DFT results

compound, symmetry, method, calculated least direct gap [eV]
orthorhombic YbCl2 (ytterbium dichloride), Pbca, BEEF-vdW, 1.13
rhombohedral Sb2Te3, R-3m, HSE06, 0.76